Calculated properties

orthorhombic IrCuAl2 (space group No. 67) was studied in DFT-PBE, where its density of states within about 0.2 eV of the Fermi level equals 0.083 states/eV per atom.